At the r²SCAN level, GaN (000-1) covered by MgY shows an interface energy of -1.16 J/m2.
According to r²SCAN, Ga2AsSb (001) covered by ScNiSi has an interface energy of 0.42 J/m2.
At the r²SCAN level, Si (100) covered by PtTe shows an interface energy of 0.24 J/m2.
At the r²SCAN level, N-terminated diamond (111) covered by ScNi2Ga shows an interface energy of 4.08 J/m2.
According to r²SCAN, GaP (100) covered by Ta2Co has an interface energy of 0.63 J/m2.
According to r²SCAN, CdTe (110) covered by YCu2 has an interface energy of -0.90 J/m2.
At the r²SCAN level, 6H-SiC (000-1) covered by Nb2AlC shows an interface energy of 0.50 J/m2.
At the r²SCAN level, ErSb on 3C-SiC(110) shows an interface energy of 2.49 J/m2.